Simulation summary

DFT-PBEsol run on TaNbC (Pmc21) finished: aggregate compressional wave velocity VP = 6.221 km/s, aggregate shear-wave velocity VS = 3.503 km/s, Debye temperature from elastic constants = 485.2 K
DFT-PBEsol run on ordered YAgTe0.5S1.5 (Cm) finished: aggregate compressional wave velocity VP = 4.270 km/s, aggregate shear-wave velocity VS = 2.239 km/s, Debye temperature from elastic constants = 263.8 K
PET-OMat-S+D3(BJ) (machine-learned potential) run on Al4GaN3As2 (P1) finished: aggregate compressional wave velocity VP = 7.202 km/s, aggregate shear-wave velocity VS = 4.137 km/s, Debye temperature from elastic constants = 561.1 K
DFT-PBEsol run on Ti4Au4AlTl3 (P-43m) finished: aggregate compressional wave velocity VP = 3.935 km/s, aggregate shear-wave velocity VS = 1.915 km/s, Debye temperature from elastic constants = 234.8 K
MACE-MPA-0+D3(BJ) (machine-learned potential) run on RbBaHgBi (F-43m) finished: aggregate compressional wave velocity VP = 2.510 km/s, aggregate shear-wave velocity VS = 1.389 km/s, Debye temperature from elastic constants = 137.4 K
vdW-DF2 run on HfVSn2O8 (Immm) finished: aggregate compressional wave velocity VP = 6.734 km/s, aggregate shear-wave velocity VS = 3.703 km/s, Debye temperature from elastic constants = 528.5 K
DFT-PBEsol run on Sr6AsP2At3 (C2/m) finished: aggregate compressional wave velocity VP = 3.268 km/s, aggregate shear-wave velocity VS = 1.889 km/s, Debye temperature from elastic constants = 190.8 K
DFT-PBEsol run on ordered Ta1.75Nb0.25C (Pm) finished: aggregate compressional wave velocity VP = 5.764 km/s, aggregate shear-wave velocity VS = 3.274 km/s, Debye temperature from elastic constants = 453.9 K
DFT-PBEsol run on Ti2TaVO8 (Imm2) finished: aggregate compressional wave velocity VP = 7.904 km/s, aggregate shear-wave velocity VS = 4.222 km/s, Debye temperature from elastic constants = 639.6 K
DFT (r2SCAN) run on Sr3Au2Sn2Pb2 (Cm) finished: aggregate compressional wave velocity VP = 2.989 km/s, aggregate shear-wave velocity VS = 1.606 km/s, Debye temperature from elastic constants = 172.3 K
DFT-PBEsol run on Li2CdSiTe2Se2 (C2) finished: aggregate compressional wave velocity VP = 3.351 km/s, aggregate shear-wave velocity VS = 1.686 km/s, Debye temperature from elastic constants = 189.4 K
DFT-PBEsol run on ordered ZrMoSi0.25Ge0.75 (Pm) finished: aggregate compressional wave velocity VP = 6.237 km/s, aggregate shear-wave velocity VS = 3.480 km/s, Debye temperature from elastic constants = 449.3 K
EAM (force field) run on TiTaW2 (F-43m) finished: aggregate compressional wave velocity VP = 4.729 km/s, aggregate shear-wave velocity VS = 2.521 km/s, Debye temperature from elastic constants = 327.3 K
DFT-PBEsol run on Hf3ZrGaSi (C2) finished: aggregate compressional wave velocity VP = 4.762 km/s, aggregate shear-wave velocity VS = 2.763 km/s, Debye temperature from elastic constants = 343.2 K
DFT-PBEsol run on TaCo5 (Cmmm) finished: aggregate compressional wave velocity VP = 5.870 km/s, aggregate shear-wave velocity VS = 3.158 km/s, Debye temperature from elastic constants = 468.2 K
DFT (r2SCAN) run on ZnIn2Se2S2 (Cmm2) finished: aggregate compressional wave velocity VP = 3.925 km/s, aggregate shear-wave velocity VS = 2.177 km/s, Debye temperature from elastic constants = 245.0 K